1. HfZrSeO<sub>5</sub> [Pm]: DFT-LDA theoretical E<sub>gap</sub> 0.89 eV
2. KS [P6<sub>3</sub>/mmc], started as wurtzite: AM05 theoretical E<sub>gap</sub> 0.00 eV